orthorhombic ordered LaAs₀.₇₅Sb₀.₂₅ [Cmmm, orthorhombic]; PET-OMAD-S (machine-learned potential) (remark: without LO-TO splitting); highest optical phonon frequency at Γ 158 1/cm
B20 PtAl, +2.25% shear strain between [110] and [001]; r2SCAN (remark: without LO-TO splitting); highest optical phonon frequency at Γ 345 1/cm
CuPdNi2Ge2 [P4mm]; MACE-MPA-0 (machine-learned potential) (remark: without LO-TO splitting); highest optical phonon frequency at Γ 255 1/cm
orthorhombic ordered Ga₀.₂Al₀.₈N [Imm2, orthorhombic]; PBEsol (remark: without LO-TO splitting); highest optical phonon frequency at Γ 776 1/cm
tetragonal BaScF₅ [P4/mmm, tetragonal]; PBEsol (remark: without LO-TO splitting); highest optical phonon frequency at Γ 468 1/cm
tetragonal MgScPt [I4mm, tetragonal], on the lattice of MgScNi; HSE06 (remark: without LO-TO splitting); highest optical phonon frequency at Γ 312 1/cm
cubic ordered Sr₀.₂₅Ca₀.₇₅O [Pm-3m, cubic], +3% biaxial strain in the (001) plane, other dimensions held; r2SCAN (remark: without LO-TO splitting); highest optical phonon frequency at Γ 402 1/cm
MgLaCo2P2 [P-3m1]; PBEsol (remark: without LO-TO splitting); highest optical phonon frequency at Γ 406 1/cm